Simulation summary

amorphous InGaZnO4, O atom (bonded to 1 In and 3 Zn; 2.77 Å from the defect) at an O vacancy holding two H (charge 0; as one H on metal and a hydroxyl; the missing O was bonded to 3 In; nearest metals In at 2.0 Å, In at 2.1 Å, In at 2.3 Å, Zn at 3.0 Å and Zn at 3.2 Å)
functional: LAK on r²SCAN geometries
remark: such values missed their lab check; a learned potential made the glass; it may ionize in a larger cell; includes a lasting rearrangement of the glass
¹⁷O NMR quadrupolar coupling parameter C_Q: -1.28 MHz